DFT results

[DFT-PBEsol] ZrTiC2 (R-3m), neutral Ti-on-Zr antisite, 28-atom cell: near-Fermi-level density of states (DOS, window half-width ≈ 0.4 eV) = 0.169 states/eV per atom
[DFT-PBE] NbTi3Si4 (#47), V_Si (q = 0) defect (site 1 of 2), (001) biaxial strain ε = +1% (indexed on the ordered crystal's axes), 32 atoms per cell: near-Fermi-level density of states (DOS, window half-width ≈ 0.4 eV) = 0.666 states/eV per atom
[DFT-PBEsol] PdSe2 (#205), Cu_Pd defect, 25% Cu substitution: near-Fermi-level density of states (DOS, window half-width ≈ 0.4 eV) = 0.567 states/eV per atom
[DFT-PBE] Ti5C2N3 (#139), Hf_Ti defect (next to 2 C and 4 N), 10% Hf substitution: near-Fermi-level density of states (DOS, window half-width ≈ 0.4 eV) = 0.339 states/eV per atom
[DFT-PBEsol] L10 PtZn, Pd_Pt defect, 6.25% Pd substitution: near-Fermi-level density of states (DOS, window half-width ≈ 0.4 eV) = 0.222 states/eV per atom
[PW91] HfTa2C3 (#10), Si_C defect (site 2 of 4), 16.7% Si substitution: near-Fermi-level density of states (DOS, window half-width ≈ 0.4 eV) = 0.303 states/eV per atom
[DFT-r2SCAN] Au (#225) (remark: doubtful): near-Fermi-level density of states (DOS, window half-width ≈ 0.4 eV) = 0.267 states/eV per atom
[DFT (LDA)] Pt10Tl2AsP (#47): near-Fermi-level density of states (DOS, window half-width ≈ 0.4 eV) = 0.249 states/eV per atom
[PBE+D3(BJ)] WMo3STe7 (#6), As_S defect, 1 in every 4 substituted: near-Fermi-level density of states (DOS, window half-width ≈ 0.4 eV) = 0.335 states/eV per atom
[DFT-PBEsol] ordered Sn0.25Si0.75 (#166), V_Si (q = 0) defect (next to 3 Si and 1 Sn), supercell of 32 atoms (remark: doubtful: a label or description may not fit the structure that was computed): near-Fermi-level density of states (DOS, window half-width ≈ 0.4 eV) = 0.185 states/eV per atom
[r2SCAN+D3(BJ)] Si4GeC3 (#215), P_Si defect, 25% P substitution: near-Fermi-level density of states (DOS, window half-width ≈ 0.4 eV) = 0.128 states/eV per atom
[DFT-PBE] ZrPbH3 (#63): near-Fermi-level density of states (DOS, window half-width ≈ 0.4 eV) = 0.223 states/eV per atom